According to DFT-HSE06, the point defect V<sub>Cu</sub><sup>0</sup> (12-fold site) in Cu<sub>2</sub>Ge (space group P4/nmm) (in the copper-rich limit, using a cell of 24 atoms) (remark: doubtful: it includes the strain energy of another functional's geometry) has a defect formation enthalpy ΔH<sub>f</sub> of 0.7 eV.
According to DFT-HSE06, the point defect V<sub>Co</sub><sup>0</sup> in Sc<sub>4</sub>IrCo<sub>2</sub> (space group R-3m) (28-atom supercell, referenced to the pure elements) (remark: doubtful: it includes the strain energy of another functional's geometry) has a defect formation enthalpy ΔH<sub>f</sub> of 0.0 eV.
According to DFT-PBEsol, the point defect Ar<sub>i</sub><sup>0</sup> in gillardite (H<sub>6</sub>Cu<sub>3</sub>NiO<sub>6</sub>Cl<sub>2</sub>) (36-atom supercell, referenced to the pure elements) (remark: doubtful: the cells may be in different spin or electronic states, so their differences needn't come from the stated change) has a defect formation enthalpy ΔH<sub>f</sub> of 2.7 eV.
According to SG4, the point defect V<sub>Ca</sub><sup>0</sup> in CsCl-type CaPd (space group Pm-3m) (in the calcium-rich limit, using a cell of 32 atoms) (remark: doubtful: it includes the strain energy of another functional's geometry) has a defect formation enthalpy ΔH<sub>f</sub> of 3.0 eV.
At the DFT-r2SCAN level, the point defect V<sub>Ga</sub><sup>0</sup> (site 4 of 4) in ordered In<sub>0.375</sub>Ga<sub>0.625</sub>P<sub>0.25</sub>As<sub>0.75</sub> (space group C2) (32-atom supercell, referenced to the pure elements) shows a defect formation enthalpy ΔH<sub>f</sub> of 3.7 eV.
According to DFT-PBEsol, the point defect H<sub>i</sub><sup>0</sup> in BaMnS<sub>2</sub>O<sub>8</sub> (space group R-3) (36-atom supercell, referenced to the pure elements) has a defect formation enthalpy ΔH<sub>f</sub> of 2.6 eV.
According to optB88-vdW, a neutral H interstitial in Pt3Sn2 (space group Cmcm) (30-atom cell, Pt-rich) (remark: doubtful: it includes the strain energy of another functional's geometry) has a defect formation enthalpy ΔH<sub>f</sub> of 0.6 eV.
According to DFT (LDA), a neutral S vacancy (site 3 of 4) in ZrMoS4 (space group P-3m1) (48-atom cell, from the pure elements) (remark: doubtful: it includes the strain energy of another functional's geometry) has a defect formation enthalpy ΔH<sub>f</sub> of 3.9 eV.
According to WC, the point defect V<sub>Hg</sub><sup>0</sup> (site 4 of 5) in Be<sub>2</sub>Hg<sub>5</sub>Te<sub>7</sub> (space group Cm) (42-atom supercell, referenced to the pure elements) (remark: doubtful: it includes the strain energy of another functional's geometry) has a defect formation enthalpy ΔH<sub>f</sub> of 1.1 eV.
According to DFT-HSE06, the point defect V<sub>Zn</sub><sup>0</sup> (site 5 of 5) in CdZn<sub>5</sub>S<sub>4</sub>Te<sub>2</sub> (space group P3m1) (36-atom supercell, referenced to the pure elements) (remark: doubtful: it includes the strain energy of another functional's geometry) has a defect formation enthalpy ΔH<sub>f</sub> of 4.6 eV.
At the DFT-r2SCAN level, the point defect Pb<sub>i</sub><sup>0</sup> in Ba<sub>3</sub>Ti<sub>2</sub>PbO<sub>9</sub> (space group Amm2) (30-atom supercell, referenced to the pure elements) (remark: doubtful: the cell, or its vacuum, may be too small for this result) shows a defect formation enthalpy ΔH<sub>f</sub> of 8.6 eV.
At the DFT-HSE06 level, the point defect V<sub>S</sub><sup>0</sup> (site 2 of 2) in YAgS<sub>2</sub> (space group C2/m) (32-atom supercell, referenced to the pure elements) (remark: doubtful: it includes the strain energy of another functional's geometry) shows a defect formation enthalpy ΔH<sub>f</sub> of 3.3 eV.